Simulation summary

Crystal; Space group; System; Theory; Result
CsIF₂; R3̄m, No. 166; -; r2SCAN+rVV10; "I EFG Vzz 201.15 10²¹ V/m²; ηQ(I) 0.00; ¹²⁷I NQR frequency ν2 (±3/2 ↔ ±5/2) 1003.9 MHz"
PbAl₂I₂Br₆; C2/m, No. 12; -; DFT (r2SCAN); "I EFG Vzz 52.50 10²¹ V/m²; ηQ(I) 0.07; ¹²⁷I NQR frequency ν2 (±3/2 ↔ ±5/2) 261.8 MHz"
NIBr; C2/m; -; r2SCAN+rVV10; "I EFG Vzz 170.02 10²¹ V/m²; ηQ(I) 0.05; ¹²⁷I NQR frequency ν2 (±3/2 ↔ ±5/2) 848.1 MHz"
IBr₂Cl; Pmma, No. 51; -; DFT (r2SCAN); "I EFG Vzz 186.56 10²¹ V/m²; ηQ(I) 0.07; ¹²⁷I NQR frequency ν2 (±3/2 ↔ ±5/2) 930.2 MHz"
IBr; Cmcm, No. 63; -; DFT (r2SCAN); "I EFG Vzz 168.06 10²¹ V/m²; ηQ(I) 0.10; ¹²⁷I NQR frequency ν2 (±3/2 ↔ ±5/2) 837.0 MHz"
TaI₂Br₃; Pmmn, No. 59; -; DFT (r2SCAN); "I EFG Vzz 39.70 10²¹ V/m²; ηQ(I) 0.67; ¹²⁷I NQR frequency ν2 (±3/2 ↔ ±5/2) 184.6 MHz"
AlI3; P21/c; -; r2SCAN+rVV10; "I EFG Vzz 52.29 10²¹ V/m²; ηQ(I) 0.02; ¹²⁷I NQR frequency ν2 (±3/2 ↔ ±5/2) 260.9 MHz"
SnI2Cl6; Imm2; -; DFT (r2SCAN); "I EFG Vzz 192.28 10²¹ V/m²; ηQ(I) 0.05; ¹²⁷I NQR frequency ν2 (±3/2 ↔ ±5/2) 959.1 MHz"
Gd₂SnS₂I₄; P3̄m1, No. 164; element: I; r2SCAN+rVV10; "I EFG Vzz -2.00 10²¹ V/m²; ηQ(I) 0.00; CQ(¹²⁷I) 33.30 MHz; ¹²⁷I NQR frequency ν2 (±3/2 ↔ ±5/2) 10.00 MHz"
H₅IO₃; Pna2₁, No. 33; -; r2SCAN+D4; "I EFG Vzz 196.27 10²¹ V/m²; ηQ(I) 0.01; ¹²⁷I NQR frequency ν2 (±3/2 ↔ ±5/2) 979.5 MHz"
AuIBr2Cl2; P-1; -; DFT (r2SCAN); "I EFG Vzz 189.12 10²¹ V/m²; ηQ(I) 0.11; ¹²⁷I NQR frequency ν2 (±3/2 ↔ ±5/2) 941.3 MHz"